| Compound | Symmetry | Functional | Work function Φ [eV] |
|---|---|---|---|
| (211) cubic ZrTaRu2 surface | Fm-3m | r²SCAN+rVV10 | 3.92 |
| (116) tetragonal Pd4Pt5Bi surface | I4/mmm | r²SCAN+rVV10 | 4.97 |
| (210) tetragonal Hf2C surface | P4_2/mnm | r²SCAN | 3.74 |
| (110) cubic MgPdSn surface | F-43m | r²SCAN | 4.17 |